* a-SiO₂ (4.1 OH/nm²), Ta atom (in a molecule with no bond to the surface; bonded to 5 N) of intact adsorbed Ta(NMe2)5, coverage = 0.69/nm2: r2SCAN ΔSCF on r2SCAN+rVV10 geometries (remark: not checked against measurements; one small patch, and a learned potential made the glass; the surface is metastable, as it has a lower form; at best metastable, as a reacted form is lower; less sure for a transition metal in a compound) core-level Ta 4f7/2 binding-energy shift (relative to Ta bonded to 5 N in gaseous Ta(NMe2)5) 0.08 eV, initial-state part of the Ta 4f7/2 shift (relative to Ta bonded to 5 N in gaseous Ta(NMe2)5) 0.67 eV, final-state (screening) part of the Ta 4f7/2 shift (relative to Ta bonded to 5 N in gaseous Ta(NMe2)5) -0.59 eV
* interstitial O in amorphous InGaZnO4 of low density (5.24 g/cm³), at a site where it rests at charge 0 as a peroxide ion, with O bonded to Ga at 1.99 Å, In at 2.21 Å, and O bonded to Zn at 2.07 Å, In at 2.25 Å, Zn at 2.29 Å: DD-PBE0 (remark: a learned potential made the glass; not checked against measurements, and a related check on crystals missed; a single hole may be bound too weakly; one site in one model; includes a lasting rearrangement of the glass; a lower form of another sort isn't counted) (-/2-) CTL below the CBM 2.45 eV, (-/2-) CTL above the VBM 1.29 eV
* 2×1-reconstructed Si(100) slab with both atoms of every dimer singly H-terminated, C atom (in C8H11O2Si; bonded to H and 2 C; one of 5 alike) of the adsorbed product of the step Si-H* + SiPh(OMe)3 → Si-SiPh(OMe)2* + MeOH, coverage = 0.85/nm2: PBEsol ΔSCF on r2SCAN+rVV10 geometries (remark: not checked against measurements; the product may have lower forms; less sure, as electrons probably drifted into a level that the hole pulls down) core-level C 1s binding-energy shift (relative to C bonded to H and 2 C in gaseous SiPh(OMe)3, 1.39 and 1.40 Å from its heavy neighbours) -0.83 eV
* hydroxylated monoclinic HfO₂(1̄11) slab carrying 2.3 bridging and 2.3 terminal OH groups per square nanometer, band of the bend of OH bonded to Hf (mixed with the bend of OH bonded to two Hf; the lower in wavenumber of 2 such; one mode per cell) at the reacting site after the step O-H* + HfI4 → O-HfI3* + HI, cell covering 1.3 square nanometres: r2SCAN+rVV10 (remark: such values missed their lab check in r2SCAN+rVV10; the product may have lower forms) harmonic frequency 665 1/cm, harmonic frequency with H replaced by D 492 1/cm